Simulation summary

AlB2-type MnB2 (P6/mmm), sheared by +1.12% between the [1-100] and [0001] axes by HISS => electronic density of states near the Fermi level (within about 0.4 eV) 0.067 states/eV per atom
Ba2CoPtN (P4/mmm) by GGA-PBEsol => electronic density of states near the Fermi level (within about 0.4 eV) 0.443 states/eV per atom, largest local magnetic moment (spin contribution) 0.799 μB
Sc5Hf3C8 (R-3m), on the lattice of Sc5Hf3N8 by r²SCAN+rVV10 => electronic density of states near the Fermi level (within about 0.4 eV) 0.470 states/eV per atom
Zr2Ni12Si7 (P-3) by r²SCAN+rVV10 => electronic density of states near the Fermi level (within about 0.4 eV) 0.496 states/eV per atom
GeSi10C5 (P3m1), 12 GPa by vdW-DF3-opt2 => electronic density of states near the Fermi level (within about 0.4 eV) 0.256 states/eV per atom
Si5S6 (C2/m), uniaxial [100] strain of +0.8% by AM05 => electronic density of states near the Fermi level (within about 0.4 eV) 0.302 states/eV per atom
Fe6Co2Pt3Ni (Amm2) by WC => electronic density of states near the Fermi level (within about 0.4 eV) 0.958 states/eV per atom, spin polarisation of the electronic states near the Fermi level -37.17 %, largest local magnetic moment (spin contribution) 2.769 μB
Ga3Al5N7P (P3m1), +1.5% shear strain between [1-100] and [0001] by r²SCAN => electronic density of states near the Fermi level (within about 0.4 eV) 0.056 states/eV per atom, strain energy Es 0.727 meV/atom, shear component of the stress tensor 1.320 GPa